Computed values

low-cristobalite SiO2(101) (single-silanol coverage: 4.9 nm⁻²), band of the bend of OH bonded to Si (mixed with the Si-O stretch of OH bonded to Si; motion of the slab's own bonds; 5 modes per cell) at the reacting site after the step Zr-O-H* + HfCl4 → Zr-O-HfCl3* + HCl (earlier: ZrCl4 binds at O-H and loses Cl as HCl, then H2O replaces the grafted group's Cl with OH, releasing HCl (three times)), 1.6 nm² cell / r2SCAN+rVV10 (remark: such values missed their lab check in r2SCAN+rVV10; the product may have lower forms) / intensity-weighted band center in the harmonic approximation 907 1/cm
(0001) surface of β-Si3N4 bearing 6.0 NH2 and 6.0 NH per square nanometer, band of the antisymmetric N-H stretch of NH2 bonded to Hf and N (one mode per cell) at the reacting site after the step N-HfCl3* + N2H4 → N-HfCl2(NHNH2)* + HCl (earlier: HfCl4 binds at N-H and loses Cl as HCl), 1.5 nm² cell / rev-vdW-DF2 (remark: such values missed their lab check in r2SCAN+rVV10; the product may have lower forms) / harmonic wavenumber 3387 1/cm
Ge(100)-(2×1), with one SH and one H on each dimer, and every SH on the same side of the row, band of the bend of SH bonded to Ge (2 modes per cell) at the reacting site before the step S-H* + MoO2Cl2 → S-MoO2Cl* + HCl, 1.3 nm² cell / GGA-PBEsol / intensity-weighted band center in the harmonic approximation 707 1/cm
amorphous InGaZnO4 with a surface OH density of 6.9 nm⁻², gain peak (mostly the O-H stretch of hydrogen-bonded OH bonded to two Zn) in the infrared difference spectrum (after less before, reacting groups only, field normal to the surface, 20 cm-1 line width) of the step O-H* + AlMe3 → O-AlMe2* + CH4, 1.2 nm² cell / r2SCAN+rVV10 (remark: such values missed their lab check in r2SCAN+rVV10; one small patch, and a learned potential made the glass; the product may have lower forms) / harmonic wavenumber 3583 1/cm
Si(110) covered with hydrogen except at the reacting site, band of the bend of SiH bonded to three Si (4 modes per cell) beside the reacting site before the step SiH3CH3(g) → SiH3* + CH3* (at two bonded surface atoms (bare Si and bare Si)), 1.3 nm² cell / GGA-PBEsol / intensity-weighted band center in the harmonic approximation 591 1/cm
3C-silicon carbide (F-43m, no. 216), pair made of a H interstitial and antisite C on the Si sublattice (H(i)–C(Si)), 3C polytype, charge +1, C3v symmetry, local vibrational mode: the highest of 4, mainly a stretch of C-H / r²SCAN / harmonic wavenumber 2970 1/cm / harmonic mode frequency ω (90-site supercell, Brillouin zone sampled at one point) 2988 1/cm / harmonic wavenumber with deuterium substituted for the hydrogen atom of the defect 2173 1/cm / ω_harm (one ¹²C → ¹³C, 1.09 Å from defect H) 2963 1/cm
zinc-blende GaP (F-43m), O on P's site next to Si on Ga's site, charge 0, Cs symmetry, local vibrational mode: the highest of 6, shared by the defect's Si and O / r²SCAN / harmonic wavenumber 886 1/cm / harmonic mode frequency ω (64-site supercell, Brillouin zone sampled at one point) 887 1/cm / harmonic vibrational frequency with ¹⁸O substituted for ¹⁶O at the defect O atom 853 1/cm / harmonic LVM frequency ω with ³⁰Si instead of ²⁸Si as the defect Si atom 877 1/cm
pristine Ir(111), band of the umbrella of CH3 bonded to Si (3 modes per cell) at the reacting site before the step SiMe3* → SiMe2* + Me* (earlier: SiMe3(NMe2) dissociates at its bond to NMe2), 1.0 nm² cell / GGA-PBEsol (remark: such values missed their lab check in r2SCAN+rVV10) / intensity-weighted band center in the harmonic approximation 1187 1/cm
tungstenite (tungsten disulfide) (P63/mmc, no. 194), pair made of a H interstitial and Mo on the W site (H(i)–Mo(W)), 2H polytype, at the measured lattice, charge 0, Cs symmetry, local vibrational mode: the 2nd highest of 4, a bend or wag of H across its bond to S / HSE / harmonic wavenumber 690 1/cm
bare GaN(10-10), band of the symmetric C-H stretch of CH3 bonded to N (8 modes per cell) at the reacting site after the step Hf(NMe2)4 → Hf(NMe2)3* + NMe2*, 1.0 nm² cell / r2SCAN+rVV10 (remark: the product may have lower forms) / intensity-weighted band center in the harmonic approximation 2944 1/cm / fundamental frequency in the Morse oscillator model 2812 1/cm / vibrational wavenumber in the harmonic approximation with hydrogen exchanged for deuterium 2114 1/cm
B4 zinc oxide, pair made of Na on the Zn site and Ga on the Zn site (NaZn–GaZn), charge 0, C1 symmetry, local vibrational mode: the highest of 3 found about its light atoms, mostly of atoms other than the defect's Na / RPBE at r2SCAN's lattice (remark: its lab check passed, but had no case like this; the defect has a further local mode, which wasn't calculated) / harmonic wavenumber 657 1/cm
H:Si0.5Ge0.5(100)-2×1 with both atoms of every dimer singly H-terminated, band of the C-C stretch of CH3 bonded to C (mixed with the N-C stretch of CH2 bonded to C and N; the lower in wavenumber of 2 such; 2 modes per cell) at the reacting site after the step Si-H* + Hf(NEtMe)4 → Si-Hf(NEtMe)3* + HNEtMe, 1.2 nm² cell / rev-vdW-DF2 (remark: one random arrangement of the alloy; the product may have lower forms) / intensity-weighted band center in the harmonic approximation 876 1/cm
beta-gallium oxide (C2/m, no. 12), pair made of a Li interstitial and Be on the Ga site (Li(i)–Be(Ga)), charge 0, at a 4-fold site of Ga, Cs symmetry, local vibrational mode: the highest of 2 / PBEsol at r2SCAN's lattice (remark: its lab check passed, but had no case like this) / harmonic wavenumber 972 1/cm
zinc blende indium phosphide (F-43m, no. 216), pair made of an In vacancy defect and Si on the In site (VIn–SiIn), charge -1, C1 symmetry, local vibrational mode: the highest of 7, mainly a stretch of P-Si / HSE06 at r2SCAN's lattice / harmonic mode frequency ω (64-site supercell, Brillouin zone sampled at one point) 456 1/cm
hydroxyl-terminated α-Al2O3(0001) (15.3 μ-OH/nm²), band of the bend of OH bonded to two Al (the 4th highest in wavenumber of 4 such; one mode per cell) at the reacting site before the step Ru(chd)(CO)3 → Ru(chd)(CO)2* + CO (chd = 1,3-cyclohexadiene), 1.4 nm² cell / GGA-PBEsol (remark: such values missed their lab check in r2SCAN+rVV10; less sure, as it couples to atoms that were held) / harmonic wavenumber 737 1/cm
cubic zinc telluride, pair made of a Te vacancy defect and Al on the Zn site (VTe–AlZn), charge +1, Cs symmetry, local vibrational mode: the 3rd highest of 4 / RPBE at r2SCAN's lattice (remark: the structure may be metastable in r2SCAN) / harmonic mode frequency ω (64-site supercell, Brillouin zone sampled at one point) 230 1/cm